Ag4Cd4Ga3AlTe6Se6 (P2, #3) by r2SCAN => volume per atom 29.0 A^3/atom
CuZnSn (F-43m, #216) by r²SCAN+rVV10 => magnetic moment per atom 0.00 μB/atom